Calculated properties

Calculations on barium magnesium tetrafluoride (Cmc2₁) with DFT-PBEsol yield a static k value of 12.0. Experimentally, BaMgF4 (Cmc21) has a static permittivity of 10 (film). With DFT-r2SCAN, we obtain for strontium dialuminate (C2/c) (+2% uniaxial strain along [010], other dimensions held) a static k value of 7.4. Calculations on Ca₂SeF₂ (I4/mmm) with r²SCAN+D3(BJ) yield a static k value of 13.3. Calculations on TaScSr₂O₆ (I4/m) with DFT-r2SCAN yield a static k value of 34.6. Calculations on SnIn₂MgN₄ (I4̄2m) with r²SCAN+D3(BJ)-ATM (remark: doubtful) yield a static k value of 11.4. Calculations on Si2CN4 (Aea2) with r²SCAN+D4 yield a static k value of 6.3. With DFT-r2SCAN, we obtain for NbSbP2O10 (P4mm) (+1.6% biaxial strain in the (001) plane) a static k value of 12.3. Calculations on LuSbO₄ (Cmmm) with DFT-PBEsol (remark: doubtful) yield a static k value of 13.5. Calculations on ZrO2 (Pca21) with DFT-r2SCAN yield a static k value of 25.8. Experiment gives ZrO2 (phase not stated) a static permittivity of 25. With r²SCAN+D4, we obtain for LiZn2GaS4 (I-42m) a static k value of 7.9. With DFT-r2SCAN, we obtain for cubic perovskite TlMgF₃ a static k value of 14.5. With DFT-PBEsol, we obtain for Au₂ThRb₂Te₄ (C2/m) (remark: doubtful) a static k value of 13.4. Calculations on Al₃BP₃As (Pmm2) (-1.5% biaxial strain in the (001) plane) with DFT-r2SCAN (remark: doubtful) yield a static k value of 10.2. With DFT-PBEsol, we obtain for lithium platinate (C2/m) (at 10 GPa) a static k value of 13.5. Calculations on BiTeF (P63mc) (+1% biaxial strain in the (0001) plane) with DFT-PBEsol yield a static k value of 35.4. Calculations on silver indium ditelluride (I4̄2m) with DFT-r2SCAN yield a static k value of 11.3. Experiment gives AgInTe2 (I-42d) a static permittivity of 8.1 (300 K, E perpendicular to [111]). With r²SCAN+D3(BJ), we obtain for TiZn₆O₈ (Fm3̄m) a static k value of 24.0. Calculations on NaHClF (Pmn2₁) with DFT-PBEsol yield a static k value of 5.6. With DFT-PBEsol, we obtain for Na₂PH (I4mm) a static k value of 8.4. Calculations on TiBaLi₂O₄ (I4̄2m) (+1.5% uniaxial strain along [001], other dimensions held) with DFT-r2SCAN yield a static k value of 11.5. Calculations on GaScBaTe₄ (P4̄2m) (on the lattice of BaAlGaTe4) with DFT-r2SCAN yield a static k value of 10.2. With DFT-r2SCAN, we obtain for InSrClBr₂ (P2₁/m) a static k value of 10.5. With r²SCAN+D4, we obtain for AgBS₂ (I4̄2d) a static k value of 9.3. Calculations on Zn₂MgS₂Se (I4̄m2) with SOGGA yield a static k value of 8.5. With DFT-PBEsol, we obtain for strontium tin oxide (Imma) (+6.75% shear strain between [001] and [100]) a static k value of 18.8. Experiment gives unstrained SrSnO3 (Pnma) a static permittivity of 12 (ceramic). With DFT-PBEsol, we obtain for AlInSc₂N₄ (R3̄m) a static k value of 36.5. With DFT-PBEsol, we obtain for BeNaAgSiSe4 (I-4) a static k value of 9.6. With DFT-PBEsol, we obtain for CaPtAs2O8 (C2/m) (+1% biaxial strain in the (001) plane) a static k value of 12.7. With DFT-PBEsol, we obtain for YGaCO (R-3m) a static k value of 20.4. Calculations on Ti₂ZrO₆ (Cm) (at 2.5 GPa) with DFT-r2SCAN yield a static k value of 32.5. Calculations on TiCs₂Br₄Cl₂ (I4/mmm) with DFT-PBEsol yield a static k value of 7.8. Calculations on InSe (Pnnm) with DFT-r2SCAN yield a static k value of 16.0. Experimentally, InSe (phase not stated) has a static permittivity of 10.6.